Calculated properties

Formula  Symmetry  Theory  Polycrystalline Poisson's ratio ν (Hill average)  Aggregate compressional wave velocity VP [km/s]  Aggregate shear-wave velocity VS [km/s]  Elastic Debye temperature θD [K]
MgCd3S4  P-43m  DFT-r2SCAN  0.365  4.550  2.098  241.6
Mg3HgS4  P-43m  DFT-PBEsol  0.364  4.752  2.196  258.3
Y3MgN  Pm-3m  DFT-PBEsol  0.230  5.660  3.353  392.3
AlCo4Nb  F-43m  SG4  0.314  6.701  3.492  511.5
VTlBa2O6  Fm-3m  DFT-PBEsol  0.298  5.438  2.915  404.3
AgPtNb6  Pm-3  DFT-PBEsol  0.320  5.483  2.821  365.0
RuNbP  F-43m  DFT-PBEsol  0.347  6.407  3.098  410.1
ZnCaRb2F6  Fm-3m  DFT-PBEsol  0.297  5.008  2.692  358.9